Calculated properties

the reaction CH3CH(CH2)CH3* → CH3C(CH2)CH3* + H* on Al/Ru-terminated RuAl(110) by rev-vdW-DF2 (remark: not checked against measurements) → reaction energy with each species adsorbed separately -0.44 eV
bare cubic TaN(100), distorted, surface Ta atom (bonded to 5 N, and to Cl of the adsorbate; 0.6 Å below the adsorbate-free surface's top heavy atom) beside intact adsorbed AlMe2Cl, coverage 0.65 per nm² by RPBE ΔSCF on r2SCAN+rVV10 geometries (remark: its lab check passed, but had no case like this; the thin slab distorts; the surface is metastable, as it has a lower form; the slab is probably too thin, so it may be 0.4 eV off; its calibration, in a metal, may not carry over) → Ta 4f7/2 core-level binding energy relative to EF (calibrated against one experimental peak) 23.78 eV
Mg_Ti substitutional defect in amorphous Ti₄₇N₃₃O₂₀, site average by RPBE on r2SCAN geometries (remark: not checked against measurements; a learned potential made the glass; some hops end in hardly any well; sites were chosen for an easy hop of the host's atom) → hopping barrier to a neighbouring vacant Ti site 0.27 eV
Zr(NEtMe)4 adsorbed on Si0.5Ge0.5(100), with OH on each dimer's Si and H on its Ge, on alternate sides of the row, coverage 0.41 per nm², reacted: ZrC12H33N4 (with H from the surface, on O) by HSE06-D3//r2SCAN+rVV10 (remark: not checked against measurements; one random arrangement of the alloy; other products may be lower) → E_ads for reactive adsorption from the gas phase (negative if exothermic) -2.43 eV
α-aluminum oxide (R3̄c, rhombohedral), point defect Nᵢ, defects of charge +3, no scattering by free electrons or holes, mean over crystal directions by HSE06 (partly with r2SCAN force constants) + T-matrix and Boltzmann transport (remark: the same calculation in r2SCAN missed its lab check on dopants that give free carriers; the defect's scattering is probably a little low) → defect concentration for a 10% reduction in lattice thermal conductivity at 300 K 2.3e+19 per cm³, defect concentration for a 50% reduction in lattice thermal conductivity at 300 K 3.8e+20 per cm³
gaseous Rh(Me-amd)(C2H4), name: (N,N'-dimethylacetamidinato)(ethylene)rhodium by G0W0@ωB97X-D3(BJ)//ωB97X-D3(BJ) (remark: not checked against measurements) → binding energy of the occupied level numbered 19 from the HOMO, degenerate sets counted once 22.9 eV, binding energy of the occupied level numbered 20 from the HOMO, degenerate sets counted once 23.7 eV, binding energy of the occupied level numbered 21 from the HOMO, degenerate sets counted once 26.5 eV, binding energy of the occupied level numbered 22 from the HOMO, degenerate sets counted once 29.1 eV
a-In-Zn-O (cation ratio In:Zn = 1:3), O atom (bonded to 2 In and 2 Zn; 3.32 Å from the defect) at interstitial H (charge +1; as a hydroxyl; nearest metals Zn at 2.3 Å, Zn at 2.5 Å, In at 2.8 Å, In at 2.8 Å and In at 3.0 Å) by DFT (r2SCAN) (remark: not checked against measurements; a learned potential made the glass; includes a lasting rearrangement of the glass; without the cell's charged background, about 0.2 eV higher per unit of positive charge; with the core hole its sign may differ) → initial-state chemical shift of the O 1s binding energy from its mean in the defect-free film 0.19 eV, initial-state O 1s core-level binding energy shift relative to the same atom in the defect-free structure 0.07 eV
trivalent Ge center back-bonded to two Ge atoms and one O atom near the Ge(001)/GeO₂ interface, 0.9 Å into the Ge from interface 1, total charge -1, reaction: Ge-H → bare Ge + H in a nearby bond by DFT (r2SCAN) (remark: one path at one site in one model; more than one step, with one saddle converged; a carrier stays in the bands, so the reacting atoms have another charge; only H's modes are counted; not checked against measurements) → zero-point vibrational energy (ZPVE) correction to the forward barrier height, with H -0.070 eV, ΔE_ZPE‡ (forward, D) -0.050 eV, change in reverse barrier height due to zero-point energy, H case -0.039 eV, ΔZPE of the reverse barrier with deuterium -0.028 eV, ZPE(final state) − ZPE(initial state), H isotope -0.031 eV, ΔZPE of reaction for D -0.022 eV
2% biaxially compression-strained free-standing 2H-MoS₂ monolayer carrying a single Cl adatom by dielectric-dependent range-separated hybrid r2SCAN → favored charge state with the Fermi energy at the gap centre 0.00 e, largest stable q (signed) 1 e, stable charge state, min. -1 e
a-In-Ga-O (cation ratio In:Ga = 3:1), Ga atom (bonded to 5 O; to 6 O without the defect; 2.23 Å from the defect) at an O vacancy (charge +2; the missing O was bonded to 2 In and 2 Ga; nearest metals Ga at 2.2 Å, Ga at 2.3 Å, In at 2.3 Å, In at 2.4 Å and Ga at 3.6 Å) by DFT (r2SCAN) (remark: not checked against measurements; a learned potential made the glass; without the cell's charged background, about 0.2 eV higher per unit of positive charge; with the core hole its sign may differ) → initial-state chemical shift of the Ga 1s binding energy from its mean in the defect-free film 0.27 eV, initial-state Ga 1s core-level binding energy shift relative to the same atom in the defect-free structure 0.41 eV
RuSi (Pm-3m), Co migration by the vacancy mechanism, on Ru's site, paired with a vacancy of Ru by RPBE on r2SCAN geometries (remark: not checked against measurements; an upper bound; activation energies built on it missed their lab check) → Em (3D) 3.46 eV, peak energy of the highest impurity–vacancy exchange step, measured from the most strongly bound impurity–vacancy pair 2.68 eV
a-In-Zn-O (cation ratio In:Zn = 1:1), In atom (bonded to 5 O at 2.07 to 2.24 Å), quenched, defect-free, sample ID 6 by DFT (r2SCAN) (remark: such values missed their lab check, which had only other elements; a learned potential made the glass) → quadrupole coupling constant C_Q of ¹¹⁵In -167 MHz, EFG asymmetry parameter η 0.86
[Bi(C₄H₃O₆)(H₂O)₃] in water, roughly octahedral, singlet, ligand bound by 1 alcohol O and 2 carboxyl O, protonated at alcohol O; ligand, in any protonation state: L-tartrate by ωB97M-V/SMD//B3LYP-D4 with no outer waters → IAO net charge q(Bi) 1.76 e, q_IAO(L-tartrate) -2.08 e, IAO group charge averaged over the water ligands 0.10 e, charge of the most positive hydrogen atom in the intrinsic atomic orbital basis 0.430 e
AlAs (F-43m), B on Al's site at the Al core of the 30° Shockley partial, Burgers vector 1/6⟨112⟩, line along ⟨110⟩, glide plane (111), core structure: glide set, with its core atoms paired along the line, one defect per 16.1 Å of line by DFT (r2SCAN) (remark: this method missed its lab check in Si) → binding energy to the dislocation (positive = attractive) at a Fermi level 0.69 eV above the VBM 0.75 eV, binding energy to the dislocation (positive = attractive) at a Fermi level 1.4 eV above the VBM 0.74 eV
amorphous mixed oxide of indium, gallium and zinc in the atomic proportions 10:1:1, O atom (bonded to 2 In, 1 Ga and 1 Zn; 3.21 Å from the defect) at an O vacancy (charge +2; the missing O was bonded to 2 In and 1 Zn; nearest metals Zn at 1.7 Å, In at 2.5 Å, In at 2.6 Å, In at 3.4 Å and In at 3.5 Å) by LAK on r2SCAN geometries (remark: such values missed their lab check; a learned potential made the glass) → ¹⁷O quadrupolar coupling constant C_Q -3.14 MHz
a-GeSe, reaction Ge-Ge + H2O → Ge-OH + H-Ge of one molecule with one Ge-Ge bond, lowest obtained in a survey of bonds of the same type by r2SCAN+rVV10 (remark: barely checked against measurements; a learned potential made the glass; probably about 0.2 eV too low, to judge by coupled cluster on molecules) → ETS (vs. free gas + empty glass) 0.41 eV